Al₄InPt₃Y₂ in P4̄m2, No. 115 was studied in r2SCAN, where its ħω_p equals 4.77 eV, its Fermi-surface rms average of vF equals 5.62 ×10⁵ m/s, its ρ·λ equals 13.3 ×10⁻¹⁶ Ω m², its smallest principal plasma frequency equals 2.92 eV, its ωp,max equals 5.46 eV and its product of resistivity and electron mean free path along the most favourable axis equals 10.2 ×10⁻¹⁶ Ω m².
Within r2SCAN+rVV10, ordered Cs₀.₅K₁.₅CuP in Pm, No. 6 is found to have a per-atom electron population of the occupied P(3p) states of 4.6 and a phosphorus 3p band centre (filled states only, valence band top at zero) of -1.69 eV.
Ag2Zn4Al5 in Pbam was studied in r2SCAN, where its ρλ along the worst axis equals 18.3 ×10⁻¹⁶ Ω m².
Within r2SCAN, Zn₂Ir₂Co₂TaZr in P4̄m2, No. 115 is found to have a maximum spin moment within an atomic sphere of 1.39 μ_B, a splitting between spin-up and spin-down bands averaged over the top 1 eV of filled states of 0.045 eV, an average spin splitting in the lowest 1 eV of unoccupied states of 0.12 eV, a maximal spin polarization P of the charge current of 10 % and an energy by which the best altermagnetic configuration is favored over the best non-altermagnetic one of 1.1 meV per magnetic atom.
V₆Zr₂Sb₉ in P4/nmm, No. 129 was studied in r2SCAN, where its average Bader volume of Zr equals 15.7 Å3, its average Bader volume of V equals 12.4 Å3 and its average Bader volume of Sb equals 27.5 Å3.
CuH₄P₂O₄ in P2₁/c, No. 14 was studied in r2SCAN+rVV10, where its average copper spin moment with its induced spin polarisation included equals 1 μ_B.
CuCaRbCl₄ in P2₁/m, No. 11 was studied in r2SCAN+rVV10, where its electron effective mass along a direction 5° from [001] equals 0.40 m₀, its electron m* (∥ b) equals 0.45 m₀ and its CB effective mass me* at 5° from the a* direction equals 0.53 m₀.
Sc₄SbTe₃ in I4/mmm, No. 139 was studied in r2SCAN+rVV10, where its density of electronic states at εF equals 0.58 per eV per atom.
Within r2SCAN+rVV10, La8Sb3P3 in C2 is found to have a La 5d projected DOS at the Fermi level (states/eV per La atom) of 1.16, a La 4f projected DOS at the Fermi level (states/eV per La atom) of 0.11, a Sb 5s projected DOS at the Fermi level (states/eV per Sb atom) of 0.008, a Sb 5p projected DOS at the Fermi level (states/eV per Sb atom) of 0.14 and a P 3p projected DOS at the Fermi level (states/eV per P atom) of 0.12.
Zn₅Ag₅Mg₂ in C2/m, No. 12 was studied in r2SCAN, where its enthalpy of formation equals -0.1 eV atom⁻¹.
Cs2NaMnF6 in I4/mmm was studied in r2SCAN+U, where its pressure coefficient of the band gap dE_g/dP equals -23.0 meV/GPa, its calculated change in band gap per unit volumetric strain equals 0.93 eV, its calculated direct band gap deformation potential ∂Eg,dir/∂ln V equals 0.91 eV, its d ln μ/d ln V of the magnetic moment μ equals 0.03 and its B equals 40.4 GPa.
TiF₃ in C2/c, No. 15 was studied in r2SCAN+U, where its modulus of rigidity (G) equals 23.3 GPa, its Young's modulus of elasticity equals 47.8 GPa, its lateral contraction ratio ν equals 0.02, its calculated density equals 3.15 g/cc, its B equals 10.6 GPa and its A^U equals 5.6. Experiment gives TiF3 (hexagonal, R-3c) a density of 2.98 g/cm³ (298 K).
Pd₃Rh₃Hf₂ in Pmmm, No. 47 was studied in r2SCAN, where its per-atom electron population of the occupied Hf(5d) states equals 2.8, its band center ε_5d − EF of occupied Hf states equals -2.95 eV, its per-atom electron population of the occupied Rh(4d) states equals 8.3, its band center ε_4d − EF of occupied Rh states equals -2.39 eV, its per-atom electron population of the occupied Pd(4d) states equals 9.2 and its band center ε_4d − EF of occupied Pd states equals -3.34 eV.
Within r2SCAN, BaPt2B in Ima2 is found to have a per-atom electron population of the occupied Ba(5p) states of 6.0, a band center ε_5p − EF of occupied Ba states of -13.84 eV, a per-atom electron population of the occupied Pt(5d) states of 9.0, a band center ε_5d − EF of occupied Pt states of -3.50 eV, a per-atom electron population of the occupied B(2p) states of 2.6 and a band center ε_2p − EF of occupied B states of -4.06 eV.
FeCaBaF₇ in P2/c, No. 13 was studied in r2SCAN+U, where its C46 equals 1.2 GPa.
Within r2SCAN+rVV10, SnHg₂F₆ in P1̄, No. 2 is found to have an electron effective mass me* (10° off the b-axis) of 0.30 m₀, a me* (11° from [101̄]) of 0.79 m₀ and a me* (22° from [11̄1]) of 1.4 m₀.